Within r2SCAN, GaZn2Pd4Mg (No. 65) (P = 4 GPa) is found to have an average volume per atom of 14.1 Å³/atom. Within PET-OMAD-S (machine-learned potential), B6As (boron subarsenide) (No. 166) is found to have an average volume per atom of 9.2 Å³/atom.